Computed values

orthorhombic PtI2 (Pnnm, orthorhombic), temperature: 300, doping: 18
functional: a relaxation time of 10 fs in r2SCAN
(S²σ)_max for electron doping (CRTA, τ = 10 fs, T = 300 K): 63.0 μW/(cm K²)
maximum p-type power factor at room temperature (τ = 10 fs): 27.7 μW/(cm K²)

ZnInGaS4 (I-4), temperature: 300, doping: 19
functional: a relaxation time of 10 fs in r2SCAN
(S²σ)_max for electron doping (CRTA, τ = 10 fs, T = 300 K): 2.0 μW/(cm K²)
maximum p-type power factor at room temperature (τ = 10 fs): 26.5 μW/(cm K²)

cubic CaAuAs (F-43m, cubic), temperature: 300, doping: 20
functional: a relaxation time of 10 fs in r2SCAN with spin-orbit coupling
(S²σ)_max for electron doping (CRTA, τ = 10 fs, T = 300 K): 16.5 μW/(cm K²)

rhombohedral LiBiTe2 (R-3m, rhombohedral), temperature: 300, doping: 19
functional: a relaxation time of 10 fs in r2SCAN
(S²σ)_max for electron doping (CRTA, τ = 10 fs, T = 300 K): 36.3 μW/(cm K²)
maximum p-type power factor at room temperature (τ = 10 fs): 44.3 μW/(cm K²)

Ca2AsI (R-3m), temperature: 300, doping: 19
functional: a relaxation time of 10 fs in r2SCAN with spin-orbit coupling
(S²σ)_max for electron doping (CRTA, τ = 10 fs, T = 300 K): 10.7 μW/(cm K²)
maximum p-type power factor at room temperature (τ = 10 fs): 4.2 μW/(cm K²)

tetragonal Zn2GeS4 (I-4, tetragonal), temperature: 300, doping: 19
functional: a relaxation time of 10 fs in r2SCAN
(S²σ)_max for electron doping (CRTA, τ = 10 fs, T = 300 K): 4.8 μW/(cm K²)
maximum p-type power factor at room temperature (τ = 10 fs): 28.3 μW/(cm K²)

tetragonal SrH2 (I4/mmm, tetragonal), temperature: 300, doping: 20
functional: a relaxation time of 10 fs in r2SCAN with spin-orbit coupling
(S²σ)_max for electron doping (CRTA, τ = 10 fs, T = 300 K): 21.2 μW/(cm K²)
maximum p-type power factor at room temperature (τ = 10 fs): 3.2 μW/(cm K²)